Calculated properties

compound; system; method; remark; result
amorphous SiO₂ bearing 1.4 free OH groups per nm²; ligand transfer O* + TiF4 → O-TiF3* + F*, which hands F to a top Si atom (originally bonded to 4 O), 1.45 nm² surface cell; HSE06-D3(BJ)//r2SCAN+rVV10; "not checked against measurements; one patch of a glass that a learned potential made; the site is in a strained three-membered ring; the surface is metastable, as it has a lower form"; "adsorption energy before reaction (negative if bound) -0.95 eV; ΔE from the separated reactants to the product -2.00 eV"
bare Si(001)-2×1 surface; "reaction SiH2Cl2(g) → SiH2Cl* + Cl* (dissociative adsorption; the two halves go to the two atoms of one dimer) at whichever two nearby dimer atoms give the lowest path (bare Si and bare Si), 2.36 nm² surface cell"; HSE06-D3(BJ)//r2SCAN+rVV10; not checked against measurements; "adsorption energy before reaction (negative if bound) -0.59 eV; ΔE_rxn from the separated reactants to the product -2.48 eV; ΔE_rxn from the separated reactants to the product, at the most favourable site found -2.53 eV"